Relaxed structures from a DFT study of a Ga vacancy near the interface of Al2O3 on As-terminated In0.5Ga0.5As(001)

They can include metastable forms and reference structures, such as a clean host or a free molecule. Learned potentials proposed many of the starting structures, and made any amorphous part.

A periodic cell (Al58As56Ga23H4In24O81, net moment 1 μB), relaxed in r2SCAN:
246
Lattice="11.849 0 0 0 11.7451 0 -0.5169 -0.4714 31.2563" pbc="T T T"
As 0.926 0.755 0.237
As 7.94 2.089 0.229
As 4.141 4.739 0.211
As 8.126 7.768 0.262
As 10.681 4.893 0.412
H 5.253 5.765 0.371
As 0.704 6.559 0.503
As 3.481 9.382 0.639
As 9.617 9.729 0.631
In -0.02 2.8 1.562
In 5.812 8.758 1.554
Ga 2.669 11.503 1.603
Ga 8.542 0.04 1.742
In 5.741 2.981 1.687
Ga 2.649 5.761 1.913
Ga 9.027 5.982 1.867
In 11.713 8.662 1.888
As 4.131 1.341 3.008
As 10.108 1.426 3.102
As 7.415 4.455 3.11
As 4.218 7.233 3.188
As 7.279 10.211 3.208
As 1.446 4.157 3.3
As 1.423 10.175 3.31
As 10.167 7.329 3.515
In 5.694 -0.028 4.638
Ga 8.723 2.874 4.575
Ga 2.882 2.765 4.672
In 5.754 5.763 4.696
Ga 2.843 8.685 4.679
In 11.621 11.672 4.669
In 11.755 5.693 4.781
Ga 8.691 8.801 4.766
As 1.457 1.344 6.126
As 7.363 1.409 6.082
As 4.163 10.207 6.139
As 4.209 4.24 6.159
As 10.062 4.27 6.154
As 1.491 7.236 6.171
As 7.336 7.271 6.158
As 10.078 10.229 6.204
Ga 2.803 -0.1 7.623
Ga 8.72 -0.033 7.606
In 11.708 2.818 7.601
Ga 2.826 5.732 7.587
Ga 8.725 5.798 7.601
In 11.718 8.723 7.626
In 5.773 8.764 7.622
In 5.813 2.825 7.653
As 4.185 7.219 9.016
As 4.189 1.359 9.107
As 10.108 1.374 9.087
As 1.446 4.306 9.065
As 7.4 4.326 9.099
As 10.1 7.253 9.082
As 1.443 10.215 9.111
As 7.379 10.238 9.078
Ga 2.781 2.821 10.538
In 11.628 5.697 10.549
In 5.791 5.828 10.521
Ga 2.864 8.701 10.461
Ga 8.755 8.777 10.538
In 5.815 -0.069 10.602
In -0.119 -0.018 10.615
Ga 8.799 2.872 10.555
As 1.436 7.247 11.899
As 7.408 1.462 12.039
As 4.194 4.325 11.992
As 7.376 7.281 11.973
As 4.227 10.099 11.955
As 10.138 10.218 12.033
As 1.394 1.536 12.108
As 10.17 4.196 12.121
Ga 2.767 -0.151 13.233
As 2.558 5.618 13.391
Ga 8.722 5.747 13.353
Ga 8.86 0.064 13.509
In -0.2 8.628 13.501
In 5.813 8.687 13.536
In 5.826 2.9 13.59
In 0.128 3.215 13.965
As 4.221 1.152 14.724
As 1.43 10.244 14.749
As 3.998 7.112 14.774
As 7.537 10.241 14.85
As 10.055 7.049 14.885
As 7.401 4.423 15.041
As 10.232 1.458 15.141
In -0.096 5.395 16.215
Ga 2.769 8.797 16.215
Ga 8.841 8.69 16.285
In 5.74 11.434 16.322
In 5.523 5.697 16.419
Ga 8.762 2.954 16.55
In -0.153 11.439 16.537
Ga 3.123 1.914 16.708
As 0.725 7.78 17.346
As 6.563 7.917 17.448
As 4.484 3.567 17.727
H 8.418 0.348 17.761
As 7.295 1.367 17.756
As 4.626 9.534 17.767
As 2.068 0.175 17.921
As 10.681 9.359 17.887
As 9.968 4.585 18.223
H 1.161 7.553 18.785
Al 2.949 3.95 19.428
O 9.612 -0.281 19.72
Al -0.231 3.744 19.834
O 1.353 4.654 19.758
O 6.821 5.885 19.807
O -0.033 1.947 19.919
Al 6.872 7.829 19.868
Al 8.58 5.685 19.951
Al 1.533 1.03 20.094
O 6.906 9.611 20.136
Al 7.421 1.732 20.186
O 4.525 0.336 20.308
O 8.717 7.469 20.391
Al 10.372 1.036 20.48
O 9.094 2.306 20.519
O 2.72 2.454 20.521
O 3.772 5.162 20.538
Al 8.32 10.646 20.479
Al 5.631 10.82 20.649
O 6.045 2.773 20.708
Al 4.445 1.946 20.761
Al 5.423 5.749 20.863
O 7.13 0.148 20.957
Al 2.079 5.843 21.021
O 5.407 7.519 21.063
O 1.106 -0.083 21.351
O 2.591 7.517 21.401
O 11.111 3.839 21.582
O 8.696 4.945 21.593
O 0.337 6.387 21.593
Al 9.809 8.225 21.641
O -0.343 8.891 21.839
O 9.088 9.851 21.862
Al 9.296 3.311 22.003
Al 4.102 8.315 22
O 4.714 10.029 22.017
O 10.464 0.73 22.267
O 6.189 5.128 22.392
Al 1.041 7.848 22.382
Al 0.613 10.396 22.383
O 4.337 2.666 22.482
Al 6.128 3.327 22.451
O 1.951 4.78 22.499
O 7.75 2.555 22.64
Al 0.14 4.98 22.614
Al 2.685 3.251 22.844
Al 7.885 5.892 22.903
O 9.257 7.147 22.977
O 1.902 9.392 23.03
Al 9.694 10.837 23.199
Al 11.381 1.838 23.321
O 1.207 2.443 23.328
Al 4.757 10.972 23.58
O 5.853 0.749 23.725
O 10.062 2.988 23.668
O 4.069 7.713 23.708
O 11.362 10.708 23.821
O 8.438 0.011 24.003
Al 7.442 1.468 23.998
O 3.502 0.512 24.124
O 1.197 7.295 24.083
O 7.056 7.057 24.21
O 6.058 3.155 24.3
O 11.409 5.16 24.307
Al 4.606 1.931 24.444
O 8.272 4.849 24.373
O 6.101 10.013 24.372
O 9.02 9.424 24.516
O 3.199 3.303 24.642
Al 8.779 7.702 24.611
Al 2.548 8.559 24.558
Al 5.364 7.183 24.773
O 3.733 9.961 24.848
Al 9.919 4.287 24.887
O -0.075 1.377 25.003
Al 7.687 10.437 24.96
Al 6.643 4.62 25.1
Al 1.467 2.369 25.233
O 5.085 5.482 25.271
Al 0.779 6.079 25.311
Al -0.177 -0.311 25.395
Al 2.985 -0.308 25.674
O 7.862 1.659 25.792
Al 3.58 4.62 25.828
O 2.436 5.886 25.935
O 1.319 10.729 25.934
O 9.538 6.953 25.952
Al 5.29 9.842 25.992
O 2.424 1.291 26.289
O 4.91 1.96 26.264
O 0.932 3.667 26.252
O 5.303 8.083 26.308
O 2.207 8.425 26.32
O 9.825 3.446 26.436
O 10.276 0.018 26.479
Al 9.495 1.653 26.586
O 7.082 10.247 26.597
O 6.79 4.082 26.747
Al 6.527 2.318 26.761
O 0.264 6.7 26.894
O 4.386 11.105 26.876
Al 10.555 7.533 27.24
O 11.116 9.234 27.26
Al 1.109 9.54 27.342
Al 3.468 2.026 27.543
O 3.482 3.846 27.458
Al 2.107 6.965 27.475
Al 1.068 3.648 27.987
Al 5.179 7.605 28.041
Al 10.593 10.806 27.99
O 3.806 6.511 28.237
Al 9.662 3.695 28.285
Al 6.731 4.837 28.344
Al 7.661 10.004 28.261
O 9.351 1.919 28.357
O 6.871 2.003 28.422
O 6.563 6.572 28.428
O 8.384 8.451 28.361
O 0.431 11.117 28.378
O 1.824 2.123 28.621
Al 4.722 11.208 28.644
O 11.317 4.088 28.689
O 1.648 5.283 28.703
O 1.744 8.431 28.662
O 9.019 11.101 28.723
O 8.438 4.897 28.76
O 10.316 6.744 28.835
O 4.675 9.145 28.771
O 4.426 1.327 28.905
Al 3.59 4.883 28.981
O 6.516 11.157 29.016
Al 8.418 6.851 29.099
Al 7.976 0.795 29.205
O 5.401 4.083 29.208
O 2.943 11.025 29.169
Al 1.522 0.448 29.348
Al -0.127 5.712 29.376
Al 3.033 9.264 29.579
Al 5.648 2.343 29.7
H 9.533 9.445 30.459

A periodic cell (Al58As56Ga23H4In24O81, charge -1), relaxed in r2SCAN:
246
Lattice="11.849 0 0 0 11.7451 0 -0.5169 -0.4714 31.2563" pbc="T T T"
As 0.944 0.774 0.228
As 7.931 2.088 0.213
As 4.148 4.739 0.219
As 8.124 7.762 0.254
As 10.671 4.884 0.397
H 5.259 5.764 0.391
As 0.686 6.556 0.478
As 3.489 9.4 0.638
As 9.608 9.729 0.63
In -0.025 2.803 1.564
In 5.809 8.751 1.561
Ga 2.669 11.513 1.608
Ga 8.532 0.04 1.739
In 5.741 2.977 1.689
Ga 2.633 5.771 1.9
Ga 9.024 5.978 1.862
In 11.706 8.656 1.887
As 4.127 1.344 3.022
As 10.095 1.431 3.103
As 7.41 4.455 3.115
As 4.202 7.234 3.189
As 7.267 10.215 3.211
As 1.43 4.174 3.299
As 1.413 10.177 3.31
As 10.156 7.326 3.519
Ga 8.712 2.873 4.591
In 11.605 -0.071 4.673
In 5.679 -0.038 4.659
Ga 2.871 2.784 4.671
In 5.736 5.758 4.698
Ga 2.832 8.691 4.692
In 11.738 5.694 4.805
Ga 8.669 8.795 4.772
As 1.439 1.372 6.114
As 7.341 1.412 6.099
As 4.208 4.232 6.176
As 10.036 4.271 6.183
As 1.499 7.221 6.185
As 7.297 7.275 6.165
As 4.148 10.207 6.17
As 10.055 10.229 6.2
Ga 2.783 -0.053 7.624
Ga 8.685 -0.047 7.614
In 11.706 2.833 7.629
Ga 2.849 5.731 7.626
Ga 8.672 5.799 7.623
In 11.705 8.717 7.607
In 5.791 2.81 7.698
In 5.729 8.73 7.675
As 10.074 7.254 9.044
As 10.082 1.373 9.076
As 1.443 4.325 9.098
As 4.142 7.218 9.111
As 1.429 10.235 9.057
As 7.341 10.231 9.097
As 4.163 1.367 9.174
As 7.323 4.351 9.158
Ga 8.758 2.862 10.532
In -0.136 5.866 10.548
Ga 2.692 8.685 10.518
Ga 8.74 8.751 10.521
In -0.169 -0.088 10.563
Ga 2.766 2.871 10.613
In 5.738 -0.151 10.669
In 5.71 5.821 10.689
As 1.436 1.379 12.047
As 7.395 1.412 12.006
As 10.192 4.248 11.99
As 1.523 7.182 12.004
As 7.41 7.294 12.008
As 4.191 9.979 12.043
As 10.119 10.19 12.044
As 4.167 4.253 12.253
Ga 8.739 5.682 13.343
In -0.127 8.583 13.399
Ga 2.829 11.54 13.35
Ga 8.786 0 13.457
In -0.098 2.848 13.609
In 5.871 2.797 13.622
In 5.733 8.504 13.703
As 3.075 5.518 14.177
As 4.216 1.15 14.841
As 10.037 7.108 14.843
As 1.362 10.248 14.822
As 7.471 10.246 14.829
As 7.345 4.488 15.012
As 10.057 1.48 15.102
As 1.488 4.014 15.4
In 5.363 6.273 15.503
Ga 8.704 8.675 16.269
In 5.849 -0.19 16.389
Ga 8.659 3.035 16.533
In -0.217 5.834 16.504
In 11.448 11.445 16.461
Ga 2.832 2.175 16.56
Ga 2.539 9.813 16.955
As 6.437 7.858 17.443
As 0.686 8.114 17.647
As 1.805 0.319 17.844
H 8.532 0.453 17.822
As 4.503 3.378 17.824
As 7.382 1.438 17.889
As 10.45 9.441 17.917
As 4.806 9.675 17.943
As 10.036 4.548 18.244
H 0.829 7.772 19.121
Al 2.967 3.97 19.441
O 1.374 4.664 19.743
O 9.605 -0.262 19.772
O 6.882 5.875 19.806
Al 4.597 1.971 19.864
Al -0.173 3.711 19.873
Al 6.899 7.8 19.863
O 0.055 1.922 19.969
Al 8.638 5.692 19.957
O 4.502 0.308 20.107
O 6.957 9.564 20.138
Al 1.618 0.982 20.172
O 8.771 7.462 20.374
Al 10.439 1.018 20.496
Al 7.491 1.756 20.46
O 9.208 2.328 20.499
O 3.798 5.184 20.518
Al 8.318 10.636 20.509
Al 5.583 10.773 20.514
O 2.765 2.447 20.625
O 6.017 2.779 20.639
Al 5.467 5.722 20.848
O 7.084 0.101 20.953
Al 2.12 5.845 21.039
O 5.446 7.491 21.067
O 1.162 -0.174 21.361
O 2.614 7.519 21.425
O 11.152 3.825 21.604
O 8.744 4.937 21.585
O 0.379 6.361 21.61
Al 9.826 8.226 21.65
O -0.324 8.853 21.882
O 9.12 9.849 21.877
Al 9.34 3.311 21.992
Al 4.144 8.3 22
O 4.691 10.037 21.959
O 10.517 0.708 22.271
O 7.715 2.442 22.44
Al 6.052 3.279 22.397
O 1.999 4.697 22.438
O 6.233 5.09 22.37
Al 1.06 7.801 22.445
Al 0.626 10.354 22.43
Al 2.703 3.083 22.512
Al 0.217 4.946 22.627
O 4.395 2.718 22.653
Al 7.908 5.876 22.893
O 9.261 7.149 22.97
O 1.879 9.337 23.106
Al 9.713 10.838 23.221
Al 11.409 1.833 23.322
O 1.24 2.4 23.252
Al 4.763 10.976 23.541
O 10.022 2.931 23.655
O 4.107 7.695 23.708
O 5.857 0.717 23.765
O 11.382 10.725 23.852
O 8.434 0.03 23.964
Al 7.423 1.499 23.979
O 3.49 0.497 24.098
O 1.259 7.165 24.118
O 7.081 7.028 24.213
O 6.244 3.089 24.291
O 8.326 4.836 24.346
O 11.437 5.093 24.295
O 6.1 9.967 24.323
Al 4.579 1.96 24.378
O 9.017 9.439 24.511
Al 8.789 7.712 24.604
Al 2.579 8.501 24.584
O 3.174 3.29 24.7
Al 5.391 7.151 24.775
O 3.742 9.946 24.837
Al 9.946 4.249 24.868
Al 7.666 10.457 24.913
O -0.023 1.438 25.012
Al 6.704 4.597 25.079
Al 1.56 2.438 25.173
O 5.136 5.435 25.241
Al -0.122 -0.253 25.404
Al 0.861 5.895 25.368
Al 2.999 -0.301 25.652
O 7.896 1.627 25.795
Al 3.627 4.591 25.821
O 9.558 6.966 25.94
O 2.544 5.911 25.981
Al 5.287 9.831 25.952
O 1.341 10.741 25.95
O 4.921 1.989 26.231
O 0.971 3.785 26.19
O 2.424 1.3 26.279
O 5.314 8.068 26.303
O 2.221 8.432 26.336
O 9.855 3.435 26.428
O 10.319 0.034 26.472
Al 9.51 1.647 26.592
O 7.074 10.258 26.557
Al 6.546 2.311 26.722
O 6.835 4.076 26.735
O 0.309 6.644 26.903
O 4.401 11.108 26.851
Al 10.615 7.511 27.2
O 11.141 9.219 27.254
Al 1.13 9.55 27.346
Al 3.491 2.029 27.508
O 3.489 3.847 27.478
Al 2.154 6.976 27.484
Al 1.113 3.678 27.953
Al 5.212 7.613 28.045
Al 10.603 10.792 27.969
Al 7.654 10.024 28.223
Al 9.691 3.7 28.279
Al 6.76 4.825 28.331
O 3.84 6.53 28.283
O 9.369 1.928 28.363
O 6.882 2.007 28.394
O 6.589 6.561 28.41
O 8.347 8.471 28.373
O 0.432 11.109 28.385
O 1.814 2.132 28.589
Al 4.731 11.212 28.616
O 11.35 4.109 28.652
O 8.467 4.9 28.749
O 1.684 5.292 28.712
O 1.76 8.434 28.671
O 9.024 11.11 28.684
O 10.328 6.762 28.808
O 4.694 9.158 28.764
O 4.432 1.331 28.882
Al 3.618 4.889 28.992
O 6.523 11.176 28.99
Al 8.43 6.862 29.073
O 2.949 11.031 29.148
Al 7.985 0.803 29.183
O 5.426 4.086 29.208
Al 1.528 0.461 29.325
Al -0.097 5.737 29.33
Al 3.052 9.274 29.576
Al 5.661 2.34 29.672
H 9.515 9.456 30.456

A periodic cell (Al58As56Ga23H4In24O81, charge -2, net moment 1 μB), relaxed in r2SCAN:
246
Lattice="11.849 0 0 0 11.7451 0 -0.5169 -0.4714 31.2563" pbc="T T T"
As 4.041 4.714 0.105
As 1.014 0.687 0.273
H 5.265 5.585 0.331
As 8.208 7.67 0.29
As 8.475 1.789 0.389
As 10.704 4.753 0.42
As 0.7 6.447 0.497
As 3.59 9.361 0.614
As 9.752 9.581 0.655
In 6.061 2.688 1.319
In 0.003 2.683 1.62
In 5.906 8.688 1.563
Ga 2.798 11.472 1.632
Ga 8.801 11.603 1.836
Ga 2.692 5.7 1.885
Ga 9.085 5.842 1.904
In -0.026 8.548 1.923
As 4.325 1.32 2.932
As 7.458 4.267 3.033
As 4.301 7.143 3.175
As 7.398 10.105 3.245
As 10.275 1.285 3.269
As 1.53 4.08 3.296
As 1.539 10.091 3.32
As 10.244 7.218 3.53
Ga 3.036 2.705 4.631
Ga 8.814 2.781 4.595
In 5.862 5.63 4.644
In 5.788 11.644 4.619
Ga 2.949 8.597 4.692
In 0.002 5.601 4.807
Ga 8.774 8.685 4.806
In -0.05 11.556 4.795
As 7.45 1.316 6.103
As 4.281 10.116 6.144
As 1.633 1.292 6.156
As 4.316 4.17 6.18
As 10.155 4.184 6.186
As 1.587 7.149 6.195
As 7.413 7.144 6.173
As 10.172 10.115 6.25
In -0.002 2.762 7.625
Ga 2.931 5.664 7.639
Ga 8.831 5.717 7.64
Ga 2.939 11.56 7.644
Ga 8.805 11.621 7.63
In 5.914 2.734 7.681
In -0.042 8.615 7.676
In 5.84 8.627 7.654
As 4.302 1.254 9.141
As 10.208 1.311 9.084
As 1.561 4.236 9.128
As 7.478 4.274 9.129
As 4.247 7.151 9.112
As 1.558 10.125 9.116
As 7.464 10.12 9.097
As 10.211 7.142 9.156
Ga 8.895 2.824 10.544
In -0.046 -0.14 10.576
Ga 3.021 2.819 10.597
In 5.748 5.603 10.618
Ga 2.785 8.538 10.596
Ga 8.836 8.673 10.572
In 5.888 11.532 10.636
In 0.048 5.773 10.68
As 1.531 1.382 12.02
As 7.524 1.36 12.001
As 7.4 7.174 11.987
As 4.265 9.991 12.039
As 10.255 4.214 12.1
As 10.225 10.138 12.07
As 4.109 4.339 12.179
As 1.717 7.054 12.209
Ga 2.889 -0.189 13.346
In 5.817 2.807 13.358
Ga 8.786 5.726 13.399
In -0.011 8.541 13.421
Ga 8.948 0.009 13.463
In 5.95 8.667 13.581
In 0.111 2.897 13.684
As 4.167 1.296 14.797
As 10.087 7.131 14.903
As 1.504 10.191 14.857
As 7.555 10.338 14.87
As 7.417 4.294 14.969
As 10.294 1.39 15.125
As 1.66 4.268 15.331
As 4.714 7.499 15.771
In 5.772 -0.063 16.275
Ga 8.879 8.817 16.275
Ga 8.829 2.929 16.445
In 5.367 5.068 16.415
Ga 2.629 2.31 16.489
In -0.223 5.688 16.496
Ga 2.824 9.086 16.619
In -0.095 11.447 16.592
As 6.375 8.271 17.45
As 0.739 7.957 17.619
H 8.519 0.351 17.748
As 7.432 1.403 17.737
As 2.086 0.377 17.914
As 4.469 3.139 17.94
As 10.623 9.454 17.99
As 4.657 10.071 18.037
As 9.934 4.561 18.251
H 1.008 7.695 19.09
Al 2.889 3.953 19.446
O 1.306 4.687 19.723
O 6.777 5.912 19.747
O 9.533 -0.251 19.765
Al -0.261 3.75 19.849
Al 6.788 7.827 19.871
O -0.064 1.96 19.952
Al 8.541 5.711 19.954
Al 1.522 1.055 20.148
O 6.872 9.585 20.146
Al 7.415 1.752 20.164
O 8.657 7.489 20.377
O 4.353 0.418 20.497
Al 10.343 1.044 20.505
O 9.076 2.332 20.53
O 3.725 5.199 20.492
Al 8.225 10.668 20.5
Al 5.464 10.831 20.495
Al 4.441 2.068 20.71
O 2.623 2.548 20.704
O 6.085 2.831 20.696
O 7 0.165 20.846
Al 5.389 5.741 20.835
Al 2.034 5.881 21.004
O 5.353 7.506 21.047
O 1.03 -0.084 21.354
O 2.545 7.551 21.386
O 11.066 3.879 21.578
O 8.648 4.97 21.591
O 0.295 6.414 21.566
Al 9.737 8.27 21.639
O 11.439 8.91 21.845
O 9.019 9.894 21.885
Al 9.258 3.335 22.014
Al 4.067 8.326 21.991
O 4.659 10.027 21.971
O 10.416 0.751 22.288
O 6.163 5.157 22.366
Al 0.988 7.869 22.378
Al 0.538 10.412 22.403
O 4.362 2.756 22.455
Al 6.126 3.353 22.451
O 1.916 4.805 22.464
Al 0.111 5.011 22.603
O 7.734 2.565 22.664
Al 2.642 3.228 22.682
Al 7.837 5.922 22.914
O 9.205 7.184 22.97
O 1.827 9.408 23.036
Al 9.63 10.878 23.23
Al 11.342 1.867 23.321
O 1.156 2.487 23.277
Al 4.715 11.015 23.516
O 5.806 0.786 23.739
O 10.028 3.016 23.668
O 4.027 7.722 23.693
O 11.302 10.736 23.842
O 8.388 0.076 24.038
O 3.456 0.559 24.079
Al 7.37 1.531 24.062
O 1.167 7.284 24.06
O 7.011 7.101 24.184
O 6.056 3.169 24.3
O 11.349 5.197 24.278
O 6.05 10.053 24.338
Al 4.563 1.98 24.439
O 8.232 4.879 24.384
Al 2.503 8.573 24.545
O 8.955 9.475 24.513
O 3.159 3.334 24.585
Al 8.721 7.751 24.604
Al 5.323 7.187 24.757
O 3.678 9.998 24.803
Al 9.885 4.309 24.888
O -0.077 1.421 24.985
Al 7.618 10.486 24.96
Al 6.625 4.601 25.145
Al 1.455 2.442 25.164
O 5.076 5.483 25.273
Al 0.763 6.047 25.293
Al -0.209 -0.252 25.403
Al 2.941 -0.26 25.63
Al 3.537 4.641 25.791
O 7.759 1.656 25.886
O 2.438 5.949 25.896
O 1.284 10.787 25.933
O 9.472 7.01 25.95
Al 5.223 9.873 25.951
O 2.384 1.353 26.232
O 0.897 3.775 26.159
O 4.868 2.043 26.277
O 5.252 8.112 26.267
O 2.157 8.48 26.3
O 9.774 3.463 26.431
O 10.242 0.079 26.474
Al 9.413 1.681 26.622
O 7.008 10.261 26.586
O 6.782 4.079 26.788
O 0.229 6.739 26.831
O 4.34 11.161 26.825
Al 6.459 2.325 26.919
Al 10.537 7.564 27.208
O 11.077 9.274 27.236
Al 1.072 9.599 27.34
O 3.351 3.896 27.435
Al 2.063 7.018 27.445
Al 3.383 2.078 27.515
Al 1.049 3.723 27.916
Al 5.149 7.651 28.006
Al 10.536 10.835 27.978
O 3.759 6.585 28.192
Al 9.622 3.733 28.305
Al 7.595 10.054 28.257
O 9.267 1.972 28.37
Al 6.694 4.89 28.357
O 6.533 6.625 28.401
O 8.322 8.508 28.396
O 0.371 11.158 28.369
O 6.778 2.099 28.627
O 1.729 2.157 28.561
O 11.291 4.139 28.631
O 1.586 5.378 28.637
O 1.704 8.478 28.647
Al 4.665 11.264 28.601
O 4.649 9.202 28.709
O 8.96 11.141 28.681
O 8.406 4.95 28.767
O 10.299 6.79 28.81
O 4.334 1.376 28.855
Al 3.522 4.979 28.965
O 6.453 11.229 28.993
O 5.29 4.194 29.127
Al 8.395 6.898 29.105
O 2.893 11.047 29.121
Al 1.477 0.481 29.339
Al 7.927 0.822 29.288
Al -0.153 5.747 29.366
Al 3.018 9.292 29.558
Al 5.399 2.484 29.782
H 9.611 9.383 30.478

A periodic cell (Al58As56Ga23H4In24O81, charge -2, net moment 1 μB), relaxed in r2SCAN:
246
Lattice="11.849 0 0 0 11.7451 0 -0.5169 -0.4714 31.2563" pbc="T T T"
As 4.052 4.767 0.13
As 0.996 0.721 0.274
H 5.265 5.659 0.329
As 8.188 7.698 0.29
As 8.442 1.837 0.373
As 10.697 4.803 0.427
As 0.697 6.492 0.496
As 3.572 9.392 0.622
As 9.727 9.618 0.652
In 6.008 2.758 1.311
In -0.005 2.728 1.618
In 5.893 8.733 1.566
Ga 2.783 11.51 1.629
Ga 8.779 11.653 1.825
Ga 2.683 5.758 1.89
Ga 9.068 5.889 1.906
In 11.808 8.594 1.911
As 4.303 1.364 2.931
As 7.437 4.311 3.027
As 4.284 7.202 3.188
As 7.382 10.159 3.245
As 10.254 1.333 3.263
As 1.514 4.136 3.299
As 1.519 10.136 3.318
As 10.231 7.269 3.525
In 5.776 -0.04 4.62
Ga 3.01 2.748 4.624
Ga 8.791 2.83 4.592
In 5.844 5.681 4.639
Ga 2.931 8.658 4.7
In -0.019 5.656 4.809
Ga 8.768 8.742 4.8
In -0.072 11.6 4.788
As 7.432 1.372 6.116
As 1.607 1.34 6.155
As 4.29 4.217 6.168
As 10.128 4.237 6.18
As 1.557 7.218 6.202
As 7.401 7.199 6.159
As 4.251 10.197 6.152
As 10.157 10.168 6.259
Ga 8.804 -0.061 7.644
In -0.052 2.786 7.614
Ga 2.887 5.699 7.608
Ga 8.801 5.769 7.636
In 5.851 8.722 7.616
Ga 2.912 -0.108 7.671
In 5.882 2.798 7.682
In -0.054 8.687 7.705
As 4.241 7.204 9.027
As 10.184 1.371 9.122
As 1.503 4.287 9.108
As 7.472 4.3 9.131
As 7.442 10.203 9.096
As 4.265 1.355 9.178
As 10.179 7.202 9.15
As 1.509 10.235 9.164
In 5.848 5.811 10.529
Ga 2.921 8.683 10.486
In 5.895 -0.1 10.648
Ga 2.824 2.809 10.613
Ga 8.914 2.91 10.623
Ga 8.819 8.752 10.563
In -0.035 0.034 10.698
In 11.645 5.594 10.658
As 1.49 7.221 11.919
As 4.27 4.321 12.032
As 7.428 7.257 11.991
As 4.281 10.071 11.987
As 7.494 1.45 12.06
As 10.202 10.213 12.051
As 1.436 1.601 12.251
As 10.307 4.056 12.295
Ga 2.86 -0.131 13.26
Ga 8.779 5.668 13.325
As 2.661 5.647 13.426
Ga 8.926 0.047 13.541
In -0.132 8.634 13.519
In 5.874 2.835 13.627
In 5.888 8.678 13.563
As 4.285 1.117 14.784
In 0.615 2.932 14.764
As 4.085 7.083 14.831
As 10.017 7.098 14.837
As 1.465 10.267 14.785
As 7.574 10.259 14.913
As 7.412 4.417 15.067
As 10.275 1.393 15.267
In -0.253 5.426 16.138
Ga 2.784 8.773 16.203
Ga 2.647 2.115 16.331
Ga 8.836 8.668 16.321
In 5.721 11.417 16.363
Ga 8.757 2.929 16.547
In 5.502 5.583 16.547
In -0.102 11.37 16.694
As 0.747 7.691 17.325
As 6.551 7.88 17.445
As 4.321 3.412 17.65
H 8.407 0.35 17.799
As 7.276 1.36 17.765
As 4.596 9.521 17.791
As 2.166 0.256 17.913
As 10.708 9.236 17.935
As 9.933 4.594 18.224
H 1.185 7.398 18.751
Al 2.903 3.954 19.4
O 1.312 4.657 19.747
O 9.6 11.446 19.719
Al -0.268 3.746 19.821
O 6.796 5.883 19.81
O -0.066 1.949 19.91
Al 6.843 7.836 19.858
Al 8.554 5.695 19.957
Al 1.503 1.025 20.081
O 6.877 9.62 20.134
Al 7.395 1.742 20.172
O 4.503 0.369 20.316
O 8.677 7.479 20.405
Al 10.345 1.031 20.47
O 9.068 2.305 20.512
O 3.741 5.169 20.506
Al 8.288 10.655 20.478
O 2.661 2.499 20.641
Al 5.596 10.835 20.63
Al 4.434 1.996 20.701
O 6.042 2.814 20.677
O 7.101 0.159 20.948
Al 5.392 5.753 20.852
Al 2.047 5.853 21
O 5.374 7.524 21.05
O 1.051 -0.078 21.345
O 2.56 7.528 21.385
O 11.073 3.842 21.569
O 8.665 4.954 21.602
O 0.306 6.397 21.57
Al 9.768 8.245 21.645
O 11.464 8.9 21.84
O 9.046 9.872 21.874
Al 9.258 3.312 21.995
Al 4.073 8.326 21.984
O 4.678 10.042 22.002
O 10.418 0.735 22.261
Al 6.107 3.34 22.435
O 6.155 5.142 22.386
Al 1.006 7.856 22.365
Al 0.56 10.406 22.384
O 4.351 2.676 22.458
O 1.922 4.781 22.467
O 7.718 2.554 22.639
Al 0.114 4.985 22.588
Al 2.645 3.205 22.678
Al 7.847 5.908 22.909
O 9.225 7.167 22.982
O 1.857 9.403 23.02
Al 9.641 10.872 23.211
Al 11.346 1.85 23.297
O 1.166 2.457 23.269
Al 4.719 10.992 23.566
O 5.81 0.756 23.748
O 10.021 2.99 23.657
O 4.036 7.722 23.692
O 11.315 10.726 23.825
O 8.399 0.063 24.031
Al 7.375 1.514 24.04
O 3.458 0.534 24.096
O 1.169 7.291 24.057
O 7.018 7.09 24.182
O 6.047 3.151 24.289
O 11.358 5.176 24.271
Al 4.563 1.96 24.434
O 8.233 4.863 24.382
O 6.061 10.029 24.36
Al 2.509 8.566 24.542
O 8.965 9.464 24.513
O 3.16 3.315 24.583
Al 8.727 7.74 24.603
Al 5.331 7.181 24.754
O 3.687 9.98 24.828
Al 9.886 4.289 24.87
O -0.083 1.405 24.97
Al 7.634 10.477 24.966
Al 6.617 4.591 25.125
Al 1.454 2.419 25.161
O 5.07 5.476 25.265
Al 0.755 6.058 25.279
Al -0.208 -0.268 25.388
Al 2.942 -0.277 25.648
Al 3.533 4.629 25.784
O 7.767 1.649 25.867
O 2.423 5.928 25.892
O 1.281 10.77 25.934
O 9.466 7.003 25.958
Al 5.239 9.857 25.976
O 2.381 1.335 26.241
O 0.894 3.735 26.17
O 4.867 2.022 26.272
O 5.263 8.095 26.276
O 2.156 8.463 26.3
O 9.778 3.454 26.419
O 10.246 0.063 26.468
Al 9.421 1.669 26.603
O 7.023 10.26 26.597
O 6.773 4.071 26.773
O 0.224 6.728 26.83
O 4.348 11.147 26.84
Al 6.463 2.315 26.894
Al 10.533 7.554 27.212
O 11.076 9.261 27.244
Al 1.069 9.581 27.338
O 3.362 3.886 27.431
Al 2.059 7 27.442
Al 3.388 2.069 27.514
Al 1.04 3.704 27.919
Al 5.147 7.635 28.013
Al 10.541 10.829 27.976
O 3.756 6.569 28.19
Al 9.619 3.724 28.282
Al 6.69 4.873 28.347
Al 7.6 10.048 28.269
O 9.273 1.961 28.354
O 6.531 6.608 28.41
O 8.318 8.498 28.405
O 0.375 11.146 28.374
O 6.786 2.087 28.601
O 1.737 2.15 28.57
O 11.283 4.124 28.637
O 1.582 5.359 28.64
O 1.706 8.465 28.647
Al 4.669 11.258 28.613
O 4.647 9.185 28.719
O 8.967 11.135 28.687
O 8.402 4.933 28.761
O 10.291 6.776 28.812
O 4.339 1.368 28.858
Al 3.522 4.962 28.961
O 6.456 11.219 29.006
O 5.292 4.177 29.133
Al 8.388 6.885 29.103
O 2.894 11.043 29.129
Al 1.477 0.476 29.339
Al 7.94 0.823 29.277
Al -0.162 5.733 29.368
Al 3.014 9.286 29.558
Al 5.425 2.464 29.769
H 9.583 9.413 30.475
